Calculated properties

In the lab, unstrained FeNi3 (Pm-3m) shows an ordered moment of 3 μB (for Fe, ordered alloy, approximate value, neutron scattering).
Task: estimate the PBEsol result for FeNi3 (I4/mmm, no. 139) (+2.4% biaxial strain in the (001) plane).
Answer: density of states within about 0.2 eV of the Fermi level 1.000 states/eV per atom, mean Fermi velocity 2.408 10⁵ m/s, spin polarisation near the Fermi level -67.29 %, largest spin moment on one atom 2.767 μB, energy relative to the unstrained cell 9.187 meV/atom and mean in-plane stress, positive in tension 5.546 GPa

Q: What does r²SCAN give for Pt2Na (Fd-3m, no. 227) (on the lattice of CaPt2)?
A: The density of states within about 0.2 eV of the Fermi level is 0.397 states/eV per atom.

Task: estimate the LDA result for famatinite Cu3SbS4 (I-42m) (-3% biaxial strain in the (100) plane).
Answer: density of states within about 0.2 eV of the Fermi level 0.252 states/eV per atom, energy relative to the unstrained cell 9.608 meV/atom and mean in-plane stress, positive in tension -2.791 GPa

Task: estimate the PBEsol result for PtPdIn2 (C2/m).
Answer: density of states within about 0.2 eV of the Fermi level 0.368 states/eV per atom and mean Fermi velocity 7.971 10⁵ m/s

Task: estimate the r²SCAN result for Ti3Ge (Pm-3n, no. 223).
Answer: density of states within about 0.2 eV of the Fermi level 1.434 states/eV per atom

Q: What does TPSS give for Sn2AsI (R-3m, no. 166) (at 1.5 GPa) (remark: doubtful)?
A: The density of states within about 0.2 eV of the Fermi level is 0.135 states/eV per atom.

Q: What does PBE give for a 2D slab of TiNiCdTe4 (+1.5% biaxial strain in its plane)?
A: The density of states within about 0.2 eV of the Fermi level is 0.852 states/eV per atom, the spin polarisation near the Fermi level is -0.51 %, the largest spin moment on one atom is 0.188 μB, the energy relative to the unstrained cell is 2.110 meV/atom and the mean in-plane stress, positive in tension is 1.345 N/m.

Q: What does r²SCAN give for WTaTiSi6 (P2, no. 3) (+3% uniaxial strain along [001], other dimensions held)?
A: The density of states within about 0.2 eV of the Fermi level is 0.326 states/eV per atom, the energy relative to the unstrained cell is 13.88 meV/atom and the uniaxial stress, positive in tension is 10.36 GPa.

Task: estimate the PBE result for TiNbPb2O6 (P4/mmm, no. 123).
Answer: density of states within about 0.2 eV of the Fermi level 0.248 states/eV per atom

Task: estimate the PBEsol result for a sheet of VTeSe.
Answer: density of states within about 0.2 eV of the Fermi level 0.514 states/eV per atom, spin polarisation near the Fermi level -4.23 % and largest spin moment on one atom 0.701 μB

Task: estimate the vdW-DF-cx result for NbMoTe4 (P-6m2) (+3.6% biaxial strain in the (0001) plane, other dimensions held).
Answer: density of states within about 0.2 eV of the Fermi level 0.549 states/eV per atom

Q: What does r2SCAN+rVV10 give for Co6Cu (R-3m)?
A: The density of states within about 0.2 eV of the Fermi level is 0.653 states/eV per atom, the spin polarisation near the Fermi level is -61.24 % and the largest spin moment on one atom is 1.923 μB.

Q: What does PBEsol give for Ga4Ag (P-6m2, no. 187) (on the lattice of AgAl4)?
A: The density of states within about 0.2 eV of the Fermi level is 0.334 states/eV per atom.

Q: What does r2SCAN+rVV10 give for CsCl-type AgSc?
A: The density of states within about 0.2 eV of the Fermi level is 0.718 states/eV per atom.

Q: What does optB88-vdW give for Ga5CoHf (P4/mmm, no. 123) (+1% biaxial strain in the (001) plane)?
A: The density of states within about 0.2 eV of the Fermi level is 0.399 states/eV per atom, the energy relative to the unstrained cell is 1.833 meV/atom and the mean in-plane stress, positive in tension is 1.711 GPa.

Task: estimate the PBEsol result for ZnSiSb2 (R3m, no. 160).
Answer: density of states within about 0.2 eV of the Fermi level 0.220 states/eV per atom and mean Fermi velocity 4.815 10⁵ m/s